crystal  space group  system  method  theoretical band gap [eV]
(110)-oriented L21 InMnPd2 surface  -  6.7 Å thin film  HSE  0.0
(101)-oriented LaO4Ta surface  I41/a, #88  9.7 Å thin film  r²SCAN  4.7
GeHfO8SiSn  Imm2, #44  -  HSE06@PBE  4.1
Ca2Sc2Sb2P  I4/mmm  -  HSE  0.0
AsCrHf  P-62m, #189  -  HSE  0.0
Fe2GaIn3Se8  C2, #5  -  GGA-PBEsol  0.0
(110)-oriented FePdPt4 surface  P4/mmm, #123  7.7 Å thin film  HISS  0.0
Hf4GeC2P  P-6m2  (11-20) surface, 8.3 Å film  HSEsol  0.0
YLuGe2O7  C2  -  r²SCAN  4.5
(001)-oriented AtTl surface  Fm-3m, #225  3.5 Å thin film  GGA-PBEsol  2.0
(10-10)-oriented AlCCrTa surface  P63mc, #186  7.7 Å thin film  GGA-PBEsol  0.0
Pd4W  -  (001)-cut slab, approx. thickness 8 Å, Pt instead of the outermost Pd  LDA  0.0